Task: estimate the WC result for hexagonal VS [P6₃mc] (↑↑↓↓ spin order).
Answer: total magnetic moment per atom 0.00 Bohr magnetons per atom

Q: What does revTPSS give for trigonal PtCu₃Al₆ [P3m1] ((0001) in-plane biaxial strain of +1.2%)?
A: The D(E) averaged from about 0.2 eV below to about 0.2 eV above EF is 0.286 states/eV per atom.

Task: estimate the r2SCAN result for FeGe2 [I4/mcm] (+0.75% uniaxial strain along [001]).
Answer: mean ε_trans -0.107 %

Task: estimate the r2SCAN result for orthorhombic Y₄Al₅Zn [Amm2] (uniaxial [100] strain of -0.5%).
Answer: cell volume per atom 22.3 Å3/atom